Simulation summary

At the LAK on r²SCAN geometries level, In-site-doped In2O3 (Ia-3) with [W]/([W] + [In]) = 3.12% (9.5×10²⁰ cm⁻³) (neutral dopant in a periodic supercell, site coordinated by 6 O, undoped r2SCAN lattice parameters, site symmetry 2, without SOC) (remark: not checked against measurements) shows a theoretical intrinsic band gap of the host material of 1.913 eV.

According to DFT-r2SCAN, hexagonal SiC (4H, P6₃mc) with 1.0×10²¹ P atoms/cm³ occupying 2.08% of the C positions (periodically repeated neutral dopants, h site coordinated by 4 Si, r2SCAN lattice constants of the pristine host, site symmetry 3m, no SOC) (remark: not checked against measurements) has a theoretical intrinsic band gap of the host material of 2.605 eV.

At the TASK on r²SCAN geometries level, 3C-SiC:In (F-43m, 1.56% of Si sites, [In] = 7.6×10²⁰ cm⁻³) (neutral dopants arranged periodically, fixed undoped r2SCAN cell, without spin-orbit interaction) (remark: not checked against measurements) shows a theoretical intrinsic band gap of the host material of 1.990 eV.

According to LAK on r²SCAN geometries, tetragonal SnO2 (P42/mnm) with 4.17% of the Sn atoms replaced by Ge (1.1×10²¹ cm⁻³) (neutral dopants arranged periodically, fixed undoped r2SCAN cell, without spin-orbit interaction) (remark: not checked against measurements) has a theoretical intrinsic band gap of the host material of 2.197 eV and a theoretical lowest unoccupied minus highest occupied band energy in the doped supercell over the k-point set of 2.052 eV.

According to HSE06 on r²SCAN geometries, hexagonal SiC (4H, P6₃mc) with 3.0×10²¹ B atoms/cm³ occupying 6.25% of the C positions (neutral dopant in a periodic supercell, quasi-cubic site with 4 Si neighbors, undoped r2SCAN lattice parameters, 3m site symmetry, without SOC) (remark: not checked against measurements) has a theoretical intrinsic band gap of the host material of 3.137 eV.

At the HSE06 on r²SCAN geometries level, tetragonal SnO2 (P42/mnm) with 2.08% of the O atoms replaced by Cl (1.1×10²¹ cm⁻³) (periodic impurities in the neutral charge state, lattice vectors from r2SCAN before doping, defect point group C2v, SOC off) (remark: not checked against measurements) shows a theoretical intrinsic band gap of the host material of 2.828 eV.

According to HSE06 on r²SCAN geometries, Ge (Fd-3m) with P on 1.85% of the Ge sites (8.1×10²⁰ cm⁻³) (periodic array of neutral dopants, at the undoped r2SCAN lattice, no spin-orbit coupling, conduction band edge taken at L) (remark: not checked against measurements; the band edge that is followed isn't the host's outermost in this method) has a theoretical intrinsic band gap of the host material of 0.752 eV.

According to HSE06 on r²SCAN geometries, Ti-substituted In2O3 (Ia-3, 6.25% of the In sublattice, dopant concentration 1.9×10²¹ cm⁻³) (neutral dopant in a periodic supercell, site coordinated by 6 O, undoped r2SCAN lattice parameters, site symmetry 2, without SOC) (remark: not checked against measurements) has a theoretical intrinsic band gap of the host material of 2.587 eV.

At the HSE06 on r²SCAN geometries level, hexagonal SiC (4H, P6₃mc) with 3.0×10²¹ In atoms/cm³ occupying 6.25% of the Si positions (periodically repeated neutral dopants, h site coordinated by 4 C, r2SCAN lattice constants of the pristine host, site symmetry 3m, no SOC) (remark: not checked against measurements) shows a theoretical intrinsic band gap of the host material of 3.137 eV.

At the DFT-r2SCAN level, Si3Ge in the P-4m2 structure with 3.12% substitution of Ge by Sn (3.8×10²⁰ cm⁻³) (long-range-ordered alloy, regularly spaced neutral dopants, constrained to the pristine r2SCAN cell, no SO coupling) (remark: not checked against measurements) shows a theoretical intrinsic band gap of the host material of 0.553 eV and a theoretical lowest unoccupied minus highest occupied band energy in the doped supercell over the k-point set of 0.533 eV.

At the HSE06 on r²SCAN geometries level, GaN (P63mc) with Ge on 6.25% of the N sites (2.7×10²¹ cm⁻³) (periodic array of neutral dopants, at the undoped r2SCAN lattice, no spin-orbit coupling) (remark: not checked against measurements) shows a theoretical intrinsic band gap of the host material of 3.199 eV.

At the HSE06 on r²SCAN geometries level, Ge:Te (Fd-3m, [Te] = 8.1×10²⁰ cm⁻³, 1.85% of Ge sites) (periodically repeated neutral dopants, lattice constants fixed at the undoped r2SCAN values, no SOC, L-point conduction band edge) (remark: not checked against measurements; the band edge that is followed isn't the host's outermost in this method) shows a theoretical intrinsic band gap of the host material of 0.752 eV.

According to DFT-r2SCAN, heavily Ti-doped ZnO (P6₃mc) at a doping level of 8.8×10²⁰ cm⁻³ (2.08% of Zn replaced) (neutral dopants arranged periodically, fixed undoped r2SCAN cell, without spin-orbit interaction) (remark: not checked against measurements) has a theoretical intrinsic band gap of the host material of 1.232 eV.

According to TASK on r²SCAN geometries, heavily Ga-doped ZnO (P6₃mc) at a doping level of 5.9×10²⁰ cm⁻³ (1.39% of Zn replaced) (neutral dopants arranged periodically, fixed undoped r2SCAN cell, without spin-orbit interaction) (remark: not checked against measurements) has a theoretical intrinsic band gap of the host material of 2.066 eV.

According to TASK on r²SCAN geometries, InGaZnO4 (R3m) with Ce on 25% of the In sites (3.1×10²¹ cm⁻³) (crystal with Ga and Zn in separate layers, periodic array of neutral dopants, at the undoped r2SCAN lattice, no spin-orbit coupling) (remark: not checked against measurements) has a theoretical intrinsic band gap of the host material of 2.669 eV.

According to TASK on r²SCAN geometries, In2O3 (Ia-3) with Sn on 3.12% of the In sites (9.5×10²⁰ cm⁻³) (periodic array of neutral dopants, site beside 6 O, at the undoped r2SCAN lattice, site symmetry -3, no spin-orbit coupling) (remark: not checked against measurements) has a theoretical intrinsic band gap of the host material of 2.672 eV.